Computed values

compound, case, functional, remark, (-/0) charge transition level below the CBM [eV], (2-/-) charge transition level below the CBM [eV], acceptor ionization energy (-/0) [eV], (2-/-) charge transition level above the VBM [eV]
a-In-Ga-O (In:Ga = 2:1) containing an O_i defect, "at a site where it rests at charge 0 as a peroxide ion, with O bonded to Ga at 1.98 Å, In at 2.30 Å, In at 2.32 Å, and O bonded to Ga at 2.13 Å, In at 2.13 Å", r2SCAN, "a learned potential made the glass; not checked against measurements, and a related check on crystals missed; a single hole may be bound too weakly; one site in one model", 0.39, 0.96, 0.99, 0.42